compound  space group  case  method  remark  result
Mo₃S₄Te₂  P3m1, trigonal  -  r2SCAN meta-GGA  doubtful: it includes the strain energy of another functional's geometry  formation energy from the elements -0.68 eV atom⁻¹
intermetallic FePb₄  P4/mcc, tetragonal  -  HSE03  doubtful  bulk elastic modulus 38 GPa
barium chromate(V)  R3̄m, rhombohedral  (101̄0) in-plane biaxial strain of +2.25%  SevenNet-0 (machine-learned potential)  -  total energy per atom referenced to zero strain 3.261 meV/atom; average in-plane normal stress (+ tensile, − compressive) 1.274 GPa
CdPb₄S₃Se₂  I4/mmm, tetragonal  -  HSE06 hybrid DFT  -  theoretical smallest direct gap 1.369 eV
potassium magnesium bismuth iodide (KMgBiI₆)  P312, trigonal  pressurized to 3 GPa  HSE06 hybrid DFT  -  unit-cell edge length a 7.523 angstrom; length of lattice vector c 6.979 angstrom; density ρ 5.019 g/cm3; mean nearest-neighbor separation 2.923 angstrom; average I-site bond length (3 nearest neighbors) 3.056 angstrom
BaFInTe₂  P4/mmm, tetragonal  -  r²SCAN+rVV10  -  theoretical electronic band gap 0.00 eV
SrCF  C2/m  -  r2SCAN meta-GGA  -  formation energy from the elements -2.23 eV atom⁻¹
titanium tin platinum telluride (TiSnPtTe₆)  Cm, monoclinic  (010) in-plane biaxial strain of -1.2%  r²SCAN+rVV10  -  unit-cell edge length a 14.91 angstrom; b-axis length 4.019 angstrom; length of lattice vector c 8.982 angstrom; density ρ 7.243 g/cm3; mean nearest-neighbor separation 2.750 angstrom; shortest Sn nearest-neighbour distance 2.882 angstrom
Pb2CdSn2S5  R-3m  -  HSE06 hybrid DFT  -  formation energy from the elements -0.46 eV atom⁻¹
intermetallic Ag₇Cu₃  C2/m, monoclinic  pressurized to 8 GPa  HSE06 hybrid DFT  -  theoretical electronic band gap 0.00 eV
Al4Se4BrClI2  P1  -  DFT-LDA  doubtful: it includes the strain energy of another functional's geometry  formation energy from the elements -1.01 eV atom⁻¹
BaCa2GaO4F  I4/mcm  -1% biaxial strain in the (001) plane  HSE06 hybrid DFT  -  unit-cell edge length a 6.591 angstrom; length of lattice vector c 11.21 angstrom; density ρ 5.051 g/cm3; mean nearest-neighbor separation 2.130 angstrom; shortest Ba nearest-neighbour distance 2.802 angstrom; distance from barium to the furthest atom in its first coordination sphere 2.826 angstrom